Computed values

ωB97M-V/SMD//B3LYP-D4 with no outer waters gives the uncharged aqueous species [Cu(CHN4)(H2O)2] (T-shaped, singlet, ligand bound by 1 ring N; ligand, in any protonation state: tetrazolate) (remark: a structure keeps a stray imaginary mode) an E(HOMO) of -9.024 eV, a LUMO energy (may be a diffuse state) of 0.622 eV, a Gibbs energy of solvation in a continuum solvent of -117.5 kJ mol⁻¹ and a dipole moment of 14.90 D.

ωB97M-V/SMD//B3LYP-D4 with no outer waters predicts that [ZnF4]²⁻ in aqueous solution (tetrahedral, spin multiplicity 1) has an E(HOMO) of -10.959 eV, a LUMO energy (may be a diffuse state) of 0.980 eV, a Gibbs energy of solvation in a continuum solvent of -882.9 kJ mol⁻¹ and a dipole moment (origin at the center of mass) of 0.01 D.

ωB97M-V/SMD//B3LYP-D4 with no outer waters predicts that aqueous [La(H2PO4)(H2O)8]²⁺ (tricapped trigonal prismatic, singlet, ligand bound by 1 phosphoryl O, protonated at phosphoryl O ×2; ligand, in any protonation state: phosphate) has an E(HOMO) of -10.841 eV, a LUMO energy (may be a diffuse state) of 0.267 eV, a Gibbs energy of solvation in a continuum solvent of -964.6 kJ mol⁻¹ and a dipole moment (origin at the center of mass) of 16.84 D.

ωB97M-V/SMD//B3LYP-D4 with no outer waters gives the monocation [In(C4H3O4)(OH)(H2O)4]⁺ in water solution (octahedral, singlet, ligand bound by 1 carboxyl O, protonated at carboxyl O; ligand, in any protonation state: maleate) an E(HOMO) of -10.456 eV, a LUMO energy (may be a diffuse state) of -0.086 eV, a Gibbs energy of solvation in a continuum solvent of -351.5 kJ mol⁻¹ and a dipole moment (origin at the center of mass) of 9.79 D.

ωB97M-V/SMD//B3LYP-D4 with no outer waters predicts that aqueous [TiO(C2H3O2)(OH)3(H2O)]²⁻ (distorted octahedral, singlet, ligand bound by 1 carboxyl O; ligand, in any protonation state: acetate) has an E(HOMO) of -9.631 eV, a LUMO energy (may be a diffuse state) of 0.931 eV, a Gibbs energy of solvation in a continuum solvent of -904.6 kJ mol⁻¹ and a dipole moment (origin at the center of mass) of 14.73 D.

ωB97M-V/SMD//B3LYP-D4 with no outer waters predicts that [CuF3(OH)]²⁻ in aqueous solution (square planar, doublet) has an E(HOMO) of -9.211 eV, a LUMO energy (may be a diffuse state) of 0.913 eV, a Gibbs energy of solvation in a continuum solvent of -925.7 kJ mol⁻¹ and a dipole moment (origin at the center of mass) of 1.88 D.

ωB97M-V/SMD//B3LYP-D4 with no outer waters gives the aqueous [FeCl3(OH)]⁻ ion (tetrahedral, sextet) an E(HOMO) of -10.214 eV, a LUMO energy (may be a diffuse state) of -0.953 eV, a Gibbs energy of solvation in a continuum solvent of -200.5 kJ mol⁻¹ and a dipole moment (origin at the center of mass) of 2.14 D.

ωB97M-V/SMD//B3LYP-D4 with no outer waters gives the monocation [Pd(NH3)2(OH)(H2O)]⁺ in water solution (square planar, S = 0) an E(HOMO) of -9.583 eV, a LUMO energy (may be a diffuse state) of 0.432 eV, a Gibbs energy of solvation in a continuum solvent of -333.2 kJ mol⁻¹ and a dipole moment (origin at the center of mass) of 10.13 D.

ωB97M-V/SMD//B3LYP-D4 with no outer waters predicts that [SnCl3(OH)3]²⁻ in aqueous solution (six-coordinate octahedral, total spin 0) has an E(HOMO) of -9.573 eV, a LUMO energy (may be a diffuse state) of 0.322 eV, a Gibbs energy of solvation in a continuum solvent of -764.8 kJ mol⁻¹ and a dipole moment (origin at the center of mass) of 2.46 D.

ωB97M-V/SMD//B3LYP-D4 with no outer waters gives the uncharged aqueous species [Zr(C2H4NO2)(OH)3(H2O)] (distorted octahedral, singlet, ligand bound by 1 amine N and 1 carboxyl O; ligand, in any protonation state: glycinate) an E(HOMO) of -10.273 eV, a LUMO energy (may be a diffuse state) of 0.615 eV, a Gibbs energy of solvation in a continuum solvent of -177.3 kJ mol⁻¹ and a dipole moment of 12.74 D.

ωB97M-V/SMD//B3LYP-D4 with no outer waters predicts that aqueous [VO2(H2PO4)(OH)]⁻ (tetrahedral, singlet, ligand bound by 1 phosphoryl O, protonated at phosphoryl O ×2; ligand, in any protonation state: phosphate) has an E(HOMO) of -10.624 eV, a LUMO energy (may be a diffuse state) of 0.400 eV, a Gibbs energy of solvation in a continuum solvent of -261.4 kJ mol⁻¹ and a dipole moment (origin at the center of mass) of 3.47 D.

ωB97M-V/SMD//B3LYP-D4 with no outer waters predicts that the uncharged aqueous species [NiF3(H2O)3] (octahedral, spin multiplicity 2) has an E(HOMO) of -11.288 eV, a LUMO energy (may be a diffuse state) of -2.253 eV, a Gibbs energy of solvation in a continuum solvent of -167.2 kJ mol⁻¹ and a dipole moment of 9.61 D.